When BaSr3O4 in Pm-3m (+1% (001) biaxial strain) is calculated with rigid-ion Morse (force field), the strain-induced change in total energy is 1.871 meV per atom and the average in-plane stress (σ_xx + σ_yy)/2 (tensile > 0) is 1.615 GPa. We ran PET-MAD-S 1.6 (machine-learned potential) on TiRh3 in Pm-3m (+1.5% [111] uniaxial strain) and found that its strain-induced change in total energy is 3.726 meV per atom and its uniaxial tensile stress (negative in compression) is 5.601 GPa. We ran r²SCAN on Al4PAs2Sb in I-42m (uniaxially strained by +3% along [100], zero transverse strain) and found that its strain-induced change in total energy is 7.399 meV per atom and its uniaxial tensile stress (negative in compression) is 3.308 GPa. When GaBAs2 in P3m1 (+1.2% (0001) biaxial strain) is calculated with PBEsol, the strain-induced change in total energy is 3.341 meV per atom and the average in-plane stress (σ_xx + σ_yy)/2 (tensile > 0) is 2.450 GPa. We ran SevenNet-l3i5 (machine-learned potential) on PbBiO2F in P21/m (-1.5% uniaxial strain along [001]) and found that its strain-induced change in total energy is 0.544 meV per atom and its uniaxial tensile stress (negative in compression) is -0.626 GPa. When ZnMoN2 in P63/mmc (-0.5% (0001) biaxial strain) is calculated with PBEsol, the strain-induced change in total energy is 1.272 meV per atom and the average in-plane stress (σ_xx + σ_yy)/2 (tensile > 0) is -3.330 GPa. When Ba2SrCaS4 in P2/m (+2.25% uniaxial strain along [100]) is calculated with r²SCAN, the strain-induced change in total energy is 3.011 meV per atom and the uniaxial tensile stress (negative in compression) is 1.482 GPa. We ran r²SCAN on Rb2HfBr4I2 in C2/m (+2.4% uniaxial strain along [010]) and found that its strain-induced change in total energy is 0.982 meV per atom and its uniaxial tensile stress (negative in compression) is 0.321 GPa. When Pb3Sn3S4Se2 in P3m1 (-1% uniaxial strain along [0001]) is calculated with N12, the strain-induced change in total energy is 0.294 meV per atom and the uniaxial tensile stress (negative in compression) is -0.289 GPa. We ran PET-OMat-S (machine-learned potential) on SiGe in Imm2 (-0.8% (001) biaxial strain) and found that its strain-induced change in total energy is 1.272 meV per atom and its average in-plane stress (σ_xx + σ_yy)/2 (tensile > 0) is -1.093 GPa. When MgHgO2 in R-3m (-1.2% [0001] uniaxial strain) is calculated with SevenNet-0 (machine-learned potential), the strain-induced change in total energy is 2.327 meV per atom and the uniaxial tensile stress (negative in compression) is -4.413 GPa. We ran GFN1-xTB (tight binding) on SnSi3 in Cmcm (-0.75% biaxial strain in the (100) plane) and found that its strain-induced change in total energy is 1.003 meV per atom and its average in-plane stress (σ_xx + σ_yy)/2 (tensile > 0) is -0.796 GPa.